| Compound | Space group | experiment | Theory | Remark | E_f [eV per atom] |
|---|---|---|---|---|---|
| Al7PAs5Sb | #160 | - | LDA | doubtful: it includes the strain energy of another functional's geometry | -0.4 |
| Ca6PtAg | Amm2 | - | LDA | - | -0.4 |
| ScGe2TaO8 | #119 | - | r2SCAN | - | -2.6 |
| NaCl-type InP | - | InP (cubic, F-43m): formation enthalpy = -85 kJ/mol | PET-OMat-S (machine-learned potential) | - | 0.0 |
| CuCdAu2Sc2 | #139 | - | PBEsol | - | -0.6 |
| Al2GaCuIr2Ti3 | #38 | - | GAM | - | -0.6 |
| CrRh4 | I4/mmm | - | r2SCAN | - | 0.0 |
| ZnAuMg | #74 | - | HSE06 | doubtful: it includes the strain energy of another functional's geometry | -0.4 |